The complex formed by a B-for-Si substitution and a Hf-for-Si substitution in low quartz (SiO2) (charge 0, spin 1/2, about C1 symmetry, nucleus: Si with 4 O at 1.60 to 1.65 Å, 3.02 Å from the atom with the most spin) was studied in HSE (remark: the isotropic part lacks core polarization), where its ²⁹Si principal hyperfine coupling constant (smallest in magnitude) equals 12.8 MHz, its ²⁹Si principal hyperfine coupling constant (intermediate in magnitude) equals 14.1 MHz and its largest-magnitude principal value of the ²⁹Si hyperfine tensor equals 15.2 MHz.
Within HSE, a Nb-for-Si substitution in 4H-SiC (4H polytype, charge 0, spin 1/2, on the quasi-cubic site of Si, about C1 symmetry, nucleus: Si with 4 C at 1.85 to 1.89 Å, 3.11 Å from the atom with the most spin) (remark: not fully relaxed; the isotropic part lacks core polarization) is found to have a ²⁹Si principal hyperfine coupling constant (smallest in magnitude) of -42.8 MHz, a ²⁹Si principal hyperfine coupling constant (intermediate in magnitude) of -43.2 MHz and a largest-magnitude principal value of the ²⁹Si hyperfine tensor of -49.1 MHz.
Within HSE, the complex formed by a Ca-for-Zr substitution and a Si-for-Zr substitution in monoclinic ZrO2 (P21/c) (charge -1, spin 1/2, about C1 symmetry, nucleus: Si with 4 O at 1.62 to 1.69 Å, part of the defect, 3.0 Å from the atom with the most spin) (remark: this charge is never the stable one; the isotropic part lacks core polarization) is found to have a ²⁹Si principal hyperfine coupling constant (smallest in magnitude) of 11.1 MHz, a ²⁹Si principal hyperfine coupling constant (intermediate in magnitude) of 12.0 MHz and a largest-magnitude principal value of the ²⁹Si hyperfine tensor of 12.6 MHz.
Cr at an interstitial site in zinc blende SiGe (F-43m) (an ordered alloy, charge +1, spin 5/2, about Td symmetry, nucleus: Si with 4 Ge at 2.39 to 2.47 Å and 1 Cr at 2.51 Å, 2.51 Å from the atom with the most spin, mean of 4 alike) was studied in HSE (remark: the isotropic part lacks core polarization), where its ²⁹Si principal hyperfine coupling constant (smallest in magnitude) equals 8.45 MHz, its ²⁹Si principal hyperfine coupling constant (intermediate in magnitude) equals 8.45 MHz and its largest-magnitude principal value of the ²⁹Si hyperfine tensor equals 9.70 MHz.
Within HSE, the complex formed by a F-for-O substitution and an Y-for-Zr substitution in zircon (ZrSiO4) (charge +1, spin 1/2, about C1 symmetry, nucleus: Si with 4 O at 1.62 to 1.66 Å, 3.03 Å from the atom with the most spin) (remark: the isotropic part lacks core polarization) is found to have a ²⁹Si principal hyperfine coupling constant (smallest in magnitude) of 11.3 MHz, a ²⁹Si principal hyperfine coupling constant (intermediate in magnitude) of 12.9 MHz and a largest-magnitude principal value of the ²⁹Si hyperfine tensor of 13.1 MHz.
Within HSE, the complex formed by Au on a lattice site and Ga on a lattice site in Si-I (charge -1, spin 1/2, about Cs symmetry, nucleus: Si with 4 Si at 2.36 Å, 3.83 Å from the atom with the most spin, mean of 2 alike) (remark: the isotropic part lacks core polarization) is found to have a ²⁹Si principal hyperfine coupling constant (smallest in magnitude) of -21.4 MHz, a ²⁹Si principal hyperfine coupling constant (intermediate in magnitude) of -22.1 MHz and a largest-magnitude principal value of the ²⁹Si hyperfine tensor of -34.3 MHz.
Si on N's site next to Ti on Si's site in β-Si3N4 (P63/m) (charge +3, spin 1, on the N site with 3 Si at a mean 1.74 Å, about Cs symmetry, nucleus: Si with 4 N at 1.70 to 1.76 Å, 2.8 Å from the atom with the most spin) was studied in HSE (remark: the isotropic part lacks core polarization), where its ²⁹Si principal hyperfine coupling constant (smallest in magnitude) equals -0.81 MHz, its ²⁹Si principal hyperfine coupling constant (intermediate in magnitude) equals -0.84 MHz and its largest-magnitude principal value of the ²⁹Si hyperfine tensor equals -2.49 MHz.